A 2D form of Bi3Sb2AsSe3Te6 was studied in HSEsol (remark: doubtful: it includes the strain energy of another functional's geometry), where its mixing enthalpy ΔH_mix with respect to BiSbSeTe2 and BiAsSeTe2 in the same 2D structure equals 9.875 meV atom⁻¹.